formula & space group & method & μ$_{orb}$ of the most magnetic atom (PBEsol) [μB] \\
\hline
FeW$_2$B$_2$ & P4/mbm & PBEsol with spin-orbit coupling in second variation & 0.123 \\